DFT results

PBE gives a two-dimensional structure of Zr2TiSnS5Se3 (remark: doubtful: it includes the strain energy of another functional's geometry) a mixing enthalpy ΔH_mix with respect to Zr2Sn2S5Se3 and Zr2Ti2S5Se3 in the same 2D structure of 10.82 meV per atom.